Calculated properties

compound & symmetry & theory & magnetic moment per atom [μB per atom] \\
\hline
Cu$_2$HfBr$_6$ & R$\bar{3}$, No. 148 & r²SCAN+D4 & 0.00 \\
chalcopyrite ZnGeAs$_2$ & - & r²SCAN+D4 & 0.00 \\